| Compound | Space group | Case | Functional | Remark | Result |
|---|---|---|---|---|---|
| HgKSb | P6_3/mmc, no. 194 | - | r2SCAN+SOC | - | computed smallest direct gap 0.265 eV |
| MoW4Nb | Amm2, no. 38 | - | HSE12s+SOC | - | volume 16.0 Å³ per atom |
| SnPb3O6 | R-3, no. 148 | at 6 GPa | TASK | - | computed band gap 1.74 eV |
| SrP6 | Fddd, no. 70 | - | PBEsol | - | volume 20.0 Å³ per atom |
| ScInZnSe3 | Cmcm | - | PBEsol | doubtful | mean electronic relative permittivity 11.21; long-wavelength refractive index (mean over directions) 3.348 |
| HgZn3S2Se2 | C2, no. 5 | - | HSE06 | - | volume 22.9 Å³ per atom |
| BiLaO2Se | I4mm, no. 107 | on the lattice of LaBiO2Te | r2SCAN | without LO-TO splitting | highest zone-center phonon 397 cm⁻¹ |
| GaCuAgSc | F-43m, no. 216 | - | HSE06 | - | volume 16.4 Å³ per atom |